oxygen vacancy (V_O) close to the interface between amorphous Al2O3 and amorphous InGaZnO4, layer: amorphous Al2O3, distance from interface 2: 3.1 Å, bonded atoms: 3 Al / HISS (remark: one site in one model; shallow levels aren't counted; a lower structure may be missing) / thermodynamically stable charge state for all Fermi levels in the gap of amorphous InGaZnO4 2 e
an O vacancy with added F near the interface of amorphous SiO2 on amorphous InGaZnO4, 5.6 Å into the amorphous SiO2 from interface 1 / DFT (r2SCAN) (remark: one site in one model; shallow levels aren't counted) / thermodynamically stable charge state for all Fermi levels in the gap of amorphous InGaZnO4 1 e